Calculated properties

With AMSET without the carriers' screening of phonons (r2SCAN's bands fitted to HSE06's, with spin-orbit coupling), we obtain for monoclinic LaYO2(O2) in Cm a share of polar phonons in the pure crystal's scattering of electrons at 900 K of 99 %, a ratio of the best axis's peak power factor with electrons at 900 K by AMSET to the worst axis's at that doping of 4.3, a peak power factor with electrons at 900 K by AMSET along the best axis of 5.4 μW/(cm K²), a conductivity with 10¹⁹ electrons per cm³ at 900 K by AMSET of 2 S/cm and a mobility with 10¹⁹ electrons per cm³ at 900 K by AMSET of 1 cm²/(V s).
With AMSET without the carriers' screening of phonons (r2SCAN's bands fitted to HSE06's, with spin-orbit coupling), we obtain for tetragonal AgZn2InS4 in I-42m a share of polar phonons in the pure crystal's scattering of electrons at 900 K of 95 %, a ratio of the best axis's peak power factor with electrons at 900 K by AMSET to the worst axis's at that doping of 1.0, a peak power factor with electrons at 900 K by AMSET along the best axis of 4.7 μW/(cm K²), a conductivity with 10¹⁹ electrons per cm³ at 900 K by AMSET of 72 S/cm and a mobility with 10¹⁹ electrons per cm³ at 900 K by AMSET of 45 cm²/(V s).
Calculations on B1 PbS with AMSET without the carriers' screening of phonons (r2SCAN's bands fitted to HSE06's, with spin-orbit coupling) yield a share of polar phonons in the pure crystal's scattering of electrons at 900 K of 95 %, a ratio of the best axis's peak power factor with electrons at 900 K by AMSET to the worst axis's at that doping of 1.0, a peak power factor with electrons at 900 K by AMSET along the best axis of 12.1 μW/(cm K²), a conductivity with 10¹⁹ electrons per cm³ at 900 K by AMSET of 91 S/cm and a mobility with 10¹⁹ electrons per cm³ at 900 K by AMSET of 51 cm²/(V s).
With AMSET without the carriers' screening of phonons (r2SCAN's bands fitted to HSE06's, with spin-orbit coupling), we obtain for CsZn4P3 in P4/mmm a share of polar phonons in the pure crystal's scattering of electrons at 900 K of 89 %, a ratio of the best axis's peak power factor with electrons at 900 K by AMSET to the worst axis's at that doping of 200.4, a peak power factor with electrons at 900 K by AMSET along the best axis of 8.4 μW/(cm K²), a conductivity with 10¹⁹ electrons per cm³ at 900 K by AMSET of 35 S/cm and a mobility with 10¹⁹ electrons per cm³ at 900 K by AMSET of 22 cm²/(V s).
With AMSET without the carriers' screening of phonons (r2SCAN's bands fitted to HSE06's, with spin-orbit coupling), we obtain for orthorhombic Cs2P2S6 in Immm a share of polar phonons in the pure crystal's scattering of electrons at 900 K of 94 %, a ratio of the best axis's peak power factor with electrons at 900 K by AMSET to the worst axis's at that doping of 4.5, a peak power factor with electrons at 900 K by AMSET along the best axis of 3.0 μW/(cm K²), a conductivity with 10¹⁹ electrons per cm³ at 900 K by AMSET of 1 S/cm and a mobility with 10¹⁹ electrons per cm³ at 900 K by AMSET of 1 cm²/(V s).
With AMSET without the carriers' screening of phonons (r2SCAN's bands fitted to HSE06's, with spin-orbit coupling), we obtain for Bi3Mo2AsO12 in P1 a share of polar phonons in the pure crystal's scattering of electrons at 900 K of 87 %, a ratio of the best axis's peak power factor with electrons at 900 K by AMSET to the worst axis's at that doping of 11.1, a peak power factor with electrons at 900 K by AMSET along the best axis of 4.4 μW/(cm K²), a conductivity with 10¹⁹ electrons per cm³ at 900 K by AMSET of 1 S/cm and a mobility with 10¹⁹ electrons per cm³ at 900 K by AMSET of 1 cm²/(V s).
With AMSET without the carriers' screening of phonons (r2SCAN's bands fitted to HSE06's, with spin-orbit coupling), we obtain for orthorhombic ScGaO3 in Pnma a share of polar phonons in the pure crystal's scattering of electrons at 900 K of 99 %, a ratio of the best axis's peak power factor with electrons at 900 K by AMSET to the worst axis's at that doping of 1.5, a peak power factor with electrons at 900 K by AMSET along the best axis of 1.7 μW/(cm K²), a conductivity with 10¹⁹ electrons per cm³ at 900 K by AMSET of 9 S/cm and a mobility with 10¹⁹ electrons per cm³ at 900 K by AMSET of 6 cm²/(V s).
With AMSET without the carriers' screening of phonons (r2SCAN's bands fitted to HSE06's, with spin-orbit coupling), we obtain for Mg4ZnSe5 in R3m a share of polar phonons in the pure crystal's scattering of electrons at 900 K of 95 %, a ratio of the best axis's peak power factor with electrons at 900 K by AMSET to the worst axis's at that doping of 7.9, a peak power factor with electrons at 900 K by AMSET along the best axis of 4.1 μW/(cm K²), a conductivity with 10¹⁹ electrons per cm³ at 900 K by AMSET of 45 S/cm and a mobility with 10¹⁹ electrons per cm³ at 900 K by AMSET of 28 cm²/(V s).
With AMSET without the carriers' screening of phonons (r2SCAN's bands fitted to HSE06's, with spin-orbit coupling), we obtain for tetragonal Ag2MgSiS4 in I-42m a share of polar phonons in the pure crystal's scattering of electrons at 900 K of 91 %, a ratio of the best axis's peak power factor with electrons at 900 K by AMSET to the worst axis's at that doping of 1.1, a peak power factor with electrons at 900 K by AMSET along the best axis of 4.8 μW/(cm K²), a conductivity with 10¹⁹ electrons per cm³ at 900 K by AMSET of 48 S/cm and a mobility with 10¹⁹ electrons per cm³ at 900 K by AMSET of 30 cm²/(V s).
Calculations on rhombohedral AgScS2 in R3m with AMSET without the carriers' screening of phonons (r2SCAN's bands fitted to HSE06's, with spin-orbit coupling) yield a share of polar phonons in the pure crystal's scattering of electrons at 900 K of 91 %, a ratio of the best axis's peak power factor with electrons at 900 K by AMSET to the worst axis's at that doping of 3.1, a peak power factor with electrons at 900 K by AMSET along the best axis of 22.9 μW/(cm K²), a conductivity with 10¹⁹ electrons per cm³ at 900 K by AMSET of 10 S/cm and a mobility with 10¹⁹ electrons per cm³ at 900 K by AMSET of 6 cm²/(V s).
With AMSET without the carriers' screening of phonons (r2SCAN's bands fitted to HSE06's, with spin-orbit coupling), we obtain for Cd5OS4 in I-4m2 a share of polar phonons in the pure crystal's scattering of electrons at 900 K of 94 %, a ratio of the best axis's peak power factor with electrons at 900 K by AMSET to the worst axis's at that doping of 1.1, a peak power factor with electrons at 900 K by AMSET along the best axis of 3.5 μW/(cm K²), a conductivity with 10¹⁹ electrons per cm³ at 900 K by AMSET of 61 S/cm and a mobility with 10¹⁹ electrons per cm³ at 900 K by AMSET of 38 cm²/(V s).
Calculations on monoclinic In4Se3S in Cm (temperature: 900, bands: hse06, carriers: electrons, doping: 19) with AMSET without the carriers' screening of phonons (r2SCAN's bands fitted to HSE06's, with spin-orbit coupling) yield a share of polar phonons in the pure crystal's scattering of electrons at 900 K of 93 %, a rate at which polar phonons scatter electrons in the pure crystal at 900 K of 85.8 per ps and a Seebeck coefficient with 10¹⁹ electrons per cm³ at 900 K by AMSET of -206 μV/K.
With AMSET without the carriers' screening of phonons (r2SCAN's bands fitted to HSE06's, with spin-orbit coupling), we obtain for ilmenite-type ZnTiO3 in R-3 a share of polar phonons in the pure crystal's scattering of electrons at 900 K of 96 %, a ratio of the best axis's peak power factor with electrons at 900 K by AMSET to the worst axis's at that doping of 2.2, a peak power factor with electrons at 900 K by AMSET along the best axis of 5.1 μW/(cm K²), a conductivity with 10¹⁹ electrons per cm³ at 900 K by AMSET of 1 S/cm and a mobility with 10¹⁹ electrons per cm³ at 900 K by AMSET of 0.0 cm²/(V s).
Calculations on BaMg2S3 in Immm with AMSET without the carriers' screening of phonons (r2SCAN's bands fitted to HSE06's, with spin-orbit coupling) yield a share of polar phonons in the pure crystal's scattering of electrons at 900 K of 99 %, a ratio of the best axis's peak power factor with electrons at 900 K by AMSET to the worst axis's at that doping of 2.5, a peak power factor with electrons at 900 K by AMSET along the best axis of 3.9 μW/(cm K²), a conductivity with 10¹⁹ electrons per cm³ at 900 K by AMSET of 9 S/cm and a mobility with 10¹⁹ electrons per cm³ at 900 K by AMSET of 6 cm²/(V s).
With AMSET without the carriers' screening of phonons (r2SCAN's bands fitted to HSE06's, with spin-orbit coupling), we obtain for hexagonal La3CuSnSe7 in P63 a share of polar phonons in the pure crystal's scattering of electrons at 900 K of 90 %, a ratio of the best axis's peak power factor with electrons at 900 K by AMSET to the worst axis's at that doping of 7.4, a peak power factor with electrons at 900 K by AMSET along the best axis of 9.1 μW/(cm K²), a conductivity with 10¹⁹ electrons per cm³ at 900 K by AMSET of 4 S/cm and a mobility with 10¹⁹ electrons per cm³ at 900 K by AMSET of 3 cm²/(V s).
With AMSET without the carriers' screening of phonons (r2SCAN's bands fitted to HSE06's, with spin-orbit coupling), we obtain for trigonal SrZn2N2 in P-3m1 a share of polar phonons in the pure crystal's scattering of electrons at 900 K of 99 %, a ratio of the best axis's peak power factor with electrons at 900 K by AMSET to the worst axis's at that doping of 1.0, a peak power factor with electrons at 900 K by AMSET along the best axis of 4.1 μW/(cm K²), a conductivity with 10¹⁹ electrons per cm³ at 900 K by AMSET of 80 S/cm and a mobility with 10¹⁹ electrons per cm³ at 900 K by AMSET of 50 cm²/(V s).
Calculations on Zn5Te4S in Imm2 with AMSET without the carriers' screening of phonons (r2SCAN's bands fitted to HSE06's, with spin-orbit coupling) yield a share of polar phonons in the pure crystal's scattering of electrons at 900 K of 94 %, a ratio of the best axis's peak power factor with electrons at 900 K by AMSET to the worst axis's at that doping of 2.1, a peak power factor with electrons at 900 K by AMSET along the best axis of 6.0 μW/(cm K²), a conductivity with 10¹⁹ electrons per cm³ at 900 K by AMSET of 108 S/cm and a mobility with 10¹⁹ electrons per cm³ at 900 K by AMSET of 67 cm²/(V s).
With AMSET without the carriers' screening of phonons (r2SCAN's bands fitted to HSE06's, with spin-orbit coupling), we obtain for cubic Al8SbAs7 in F-43m a share of polar phonons in the pure crystal's scattering of electrons at 900 K of 96 %, a ratio of the best axis's peak power factor with electrons at 900 K by AMSET to the worst axis's at that doping of 1.0, a peak power factor with electrons at 900 K by AMSET along the best axis of 27.4 μW/(cm K²), a conductivity with 10¹⁹ electrons per cm³ at 900 K by AMSET of 98 S/cm and a mobility with 10¹⁹ electrons per cm³ at 900 K by AMSET of 61 cm²/(V s).
Calculations on wurtzite MgSe in P63mc with AMSET without the carriers' screening of phonons (r2SCAN's bands fitted to HSE06's, with spin-orbit coupling) yield a share of polar phonons in the pure crystal's scattering of electrons at 900 K of 95 %, a ratio of the best axis's peak power factor with electrons at 900 K by AMSET to the worst axis's at that doping of 1.0, a peak power factor with electrons at 900 K by AMSET along the best axis of 3.8 μW/(cm K²), a conductivity with 10¹⁹ electrons per cm³ at 900 K by AMSET of 48 S/cm and a mobility with 10¹⁹ electrons per cm³ at 900 K by AMSET of 30 cm²/(V s).
Calculations on rhombohedral PbSb2Te4 in R-3m (temperature: 900, carriers: electrons, doping: 19) with r2SCAN yield a share of polar phonons in the pure crystal's scattering of electrons at 900 K of 85 %, a rate at which polar phonons scatter electrons in the pure crystal at 900 K of 101.9 per ps, a conductivity with 10¹⁹ electrons per cm³ at 900 K by AMSET of 247 S/cm, an electrons' deformation potential of 3.6 eV and an electronic permittivity, as AMSET was given it of 31.4.
With AMSET without the carriers' screening of phonons (r2SCAN's bands fitted to HSE06's, with spin-orbit coupling), we obtain for gamma-Ca2SiO4 in Pnma a share of polar phonons in the pure crystal's scattering of electrons at 900 K of 100 %, a ratio of the best axis's peak power factor with electrons at 900 K by AMSET to the worst axis's at that doping of 1.5, a peak power factor with electrons at 900 K by AMSET along the best axis of 2.1 μW/(cm K²), a conductivity with 10¹⁹ electrons per cm³ at 900 K by AMSET of 6 S/cm and a mobility with 10¹⁹ electrons per cm³ at 900 K by AMSET of 4 cm²/(V s).
Calculations on monoclinic InTeS in P21/c with AMSET without the carriers' screening of phonons (r2SCAN's bands fitted to HSE06's, with spin-orbit coupling) yield a share of polar phonons in the pure crystal's scattering of electrons at 900 K of 94 %, a ratio of the best axis's peak power factor with electrons at 900 K by AMSET to the worst axis's at that doping of 1.9, a peak power factor with electrons at 900 K by AMSET along the best axis of 13.2 μW/(cm K²), a conductivity with 10¹⁹ electrons per cm³ at 900 K by AMSET of 47 S/cm and a mobility with 10¹⁹ electrons per cm³ at 900 K by AMSET of 19 cm²/(V s).
With AMSET without the carriers' screening of phonons (r2SCAN's bands fitted to HSE06's, with spin-orbit coupling), we obtain for hexagonal SrCaP2 in P-62m a share of polar phonons in the pure crystal's scattering of electrons at 900 K of 88 %, a ratio of the best axis's peak power factor with electrons at 900 K by AMSET to the worst axis's at that doping of 10.2, a peak power factor with electrons at 900 K by AMSET along the best axis of 56.9 μW/(cm K²), a conductivity with 10¹⁹ electrons per cm³ at 900 K by AMSET of 17 S/cm and a mobility with 10¹⁹ electrons per cm³ at 900 K by AMSET of 10 cm²/(V s).
Calculations on tetragonal Be2SnSiAs4 in I-4 with AMSET without the carriers' screening of phonons (r2SCAN's bands fitted to HSE06's, with spin-orbit coupling) yield a share of polar phonons in the pure crystal's scattering of electrons at 900 K of 95 %, a ratio of the best axis's peak power factor with electrons at 900 K by AMSET to the worst axis's at that doping of 1.3, a peak power factor with electrons at 900 K by AMSET along the best axis of 71.9 μW/(cm K²), a conductivity with 10¹⁹ electrons per cm³ at 900 K by AMSET of 101 S/cm and a mobility with 10¹⁹ electrons per cm³ at 900 K by AMSET of 63 cm²/(V s).